[r2SCAN+rVV10] antipolar o-Hf₀.₅Zr₀.₅O₂ (100) film (Pbca, freestanding, 8 cation layers thick), indices in the a, b, c = 10.0, 5.2, 5.1 Å setting, Hf/Zr alternating plane by plane, adsorbate-free (remark: not checked against measurements; the k-mesh can miss a band edge): electron affinity (from the bulk band edge, mean of both faces) = 3.34 eV
[HSE06 on r2SCAN+rVV10 geometries] freestanding (100)-oriented HfO₂ thin film 8 cation layers thick, cut from the ferroelectric orthorhombic Pca2_1 phase, polar axis [001], no adsorbates (remark: not checked against measurements; the k-mesh can miss a band edge): electron affinity (from the bulk band edge, mean of both faces) = 2.64 eV
[one-shot HSE06 on r2SCAN+rVV10 orbitals and geometries] a free-standing (100) film of 6 cation layers cut from polar orthorhombic (Pca21) ZrO2, polar axis c, with 1 × (3 O replaced by 2 N) on each face per 26 Å² cell (remark: not checked against measurements; the k-mesh can miss a band edge): electron affinity (from the bulk band edge, face with the higher vacuum level) = 2.71 eV, electron affinity (from the bulk band edge, face with the lower vacuum level) = 2.66 eV
[r2SCAN+rVV10] self-supporting (001)-cut sheet of tetragonal anatase (I41/amd) TiO₂ made up of 6 layers of cations, 2×2 slab model with a 57 Å² cross section, 8 H₂O added to each of its two faces (remark: not checked against measurements; some molecules are loosely bound and turn easily; sensitive to the arrangement of H; the k-mesh can miss a band edge): electron affinity (from the bulk band edge, mean of both faces) = 3.88 eV